Calculations on H-decorated In vacancy near the interface of amorphous HfO2 on amorphous In2O3 (distance from interface 1 into the amorphous In2O3: 3.0 Å) with HISS (remark: one site in one model; a metastable level in HSE06; the glass itself may hold the carrier; includes a wider rearrangement of the stack; its depth differs with its charge; the same calculation in HSE06 missed its lab check) yield a transition level above valence band of amorphous In2O3 (+2/+1) of 1.99 eV.